{"formula": "barium zirconium lead oxide Ba2ZrPbO6", "sg": "P4/mmm", "xc": "DFT-PBEsol", "density [g/cm³]": 7.375, "mean distance to the nearest neighbour [Å]": 2.269, "lattice constant a [Å]": 4.231, "lattice constant c [Å]": 8.416, "mean distance from the Zr site to its 6 nearest neighbours [Å]": 2.095}
{"formula": "ordered InP0.25As0.5Sb0.25", "sg": "Amm2", "xc": "DFT-PBE", "density [g/cm³]": 5.194, "mean distance to the nearest neighbour [Å]": 2.661, "lattice constant a [Å]": 8.816, "lattice constant b [Å]": 8.841, "lattice constant c [Å]": 12.50}
{"formula": "Nb2O5", "sg": "Pmmn", "experimental value": "Nb2O5 (phase not stated): density = 4.5 g/cm³", "xc": "PBE+D3(BJ)", "density [g/cm³]": 4.477, "mean distance to the nearest neighbour [Å]": 1.862, "lattice constant a [Å]": 3.824, "lattice constant b [Å]": 12.97, "lattice constant c [Å]": 3.976, "shortest distance from Nb to another atom [Å]": 1.787}
{"formula": "wurtzite zinc(II) sulfide", "sg": "P63mc", "case": "started as wurtzite", "experimental value": "density = 4.09 g/cm³ (wurtzite 2H, X-ray density), a = 3.81, c = 6.26 Å (wurtzite)", "xc": "DFT-PBEsol", "density [g/cm³]": 4.220, "mean distance to the nearest neighbour [Å]": 2.317, "lattice constant a [Å]": 3.779, "lattice constant c [Å]": 6.202, "shortest distance from Zn to another atom [Å]": 2.317}
{"formula": "4H-Si", "sg": "P63/mmc", "experimental value": "a = 3.84, c = 12.59 Å (4H, single crystal, X-ray diffraction); Si (phase not stated): density = 2.33 g/cm³ (p+ diffused layer)", "xc": "DFT-PBE", "density [g/cm³]": 2.284, "mean distance to the nearest neighbour [Å]": 2.364, "lattice constant a [Å]": 3.859, "lattice constant c [Å]": 12.67, "mean distance from the Si site to its 4 nearest neighbours [Å]": 2.367}
{"formula": "lithium hafnium iridium boride Li3Hf2Ir3B", "sg": "R3m", "xc": "DFT-PBEsol", "density [g/cm³]": 13.16, "mean distance to the nearest neighbour [Å]": 2.211, "lattice constant a [Å]": 5.657, "lattice constant c [Å]": 13.18, "mean distance from the Hf site to its first shell of neighbours [Å]": 2.799}
{"formula": "CdZn3Te4", "sg": "P-43m", "xc": "DFT-PBEsol", "density [g/cm³]": 5.765, "mean distance to the nearest neighbour [Å]": 2.660, "lattice constant a [Å]": 6.179, "mean distance from the Te site to its 4 nearest neighbours [Å]": 2.677}
{"formula": "platinum bismuth selenide Pt3Bi2Se2", "sg": "I213", "case": "+2% uniaxial strain along [110]", "xc": "DFT-PBE", "density [g/cm³]": 11.77, "mean distance to the nearest neighbour [Å]": 2.569, "shortest distance from Pt to its first shell of neighbours [Å]": 2.461, "longest distance from Pt to its first shell of neighbours [Å]": 2.471, "mean transverse strain [%]": -0.829}
{"formula": "4H-SiC", "sg": "P63mc", "case": "started as P63mc (form 1)", "experimental value": "density = 3.2 g/cm³ (4H), a = 3.08 Å (4H, may contain about 1 at% Al, X-ray diffraction)", "xc": "DFT (LDA)", "density [g/cm³]": 3.259, "mean distance to the nearest neighbour [Å]": 1.877, "lattice constant a [Å]": 3.066, "lattice constant c [Å]": 10.04, "shortest distance from Si to another atom [Å]": 1.876}
{"formula": "HfN8Si5", "sg": "R-3m", "xc": "DFT-r2SCAN", "density [g/cm³]": 5.588, "mean distance to the nearest neighbour [Å]": 1.840, "lattice constant a [Å]": 5.629, "lattice constant c [Å]": 14.00, "mean distance from the Hf site to its 6 nearest neighbours [Å]": 2.074}
{"formula": "CNb2Si", "sg": "R-3m", "xc": "DFT-PBEsol", "density [g/cm³]": 6.749, "mean distance to the nearest neighbour [Å]": 2.312, "lattice constant a [Å]": 3.141, "lattice constant c [Å]": 19.52, "mean distance from the Nb site to its 3 nearest neighbours [Å]": 2.165}
{"formula": "TiMo", "sg": "Pm-3m", "xc": "DFT-r2SCAN", "density [g/cm³]": 7.621, "mean distance to the nearest neighbour [Å]": 2.730, "lattice constant a [Å]": 3.153, "shortest distance from Mo to another atom [Å]": 2.730}